Calculations on a Cl atom (bonded to Ti of the surface) of reacted WCl5 (split into Cl4W (on Si and Ti) and Cl (on Ti)) on pristine C54 TiSi2(001) (coverage 0.64 per nm²) with r²SCAN+rVV10 (remark: the thin slab distorts; the surface is metastable, as it has a lower form; other products may be lower) yield a d(Cl–Ti_surf) of 2.26 Å and a height above the topmost non-hydrogen atom of the adsorbate-free surface of 2.4 Å.
Calculations on a Cl atom (in Cl3Ti; bonded to Ti; one of 2 alike) of the adsorbed product of the step O-H* + TiCl4 → O-TiCl3* + HCl on hydroxylated β-Ga2O3(010) surface with 5.8 terminal and 5.8 bridging OH groups per nm² (coverage 0.73 per nm²) with r²SCAN+rVV10 (remark: the product may have lower forms) yield a chlorine–titanium bond length of 2.27 Å and a height above the topmost non-hydrogen atom of the adsorbate-free surface of 2.2 Å.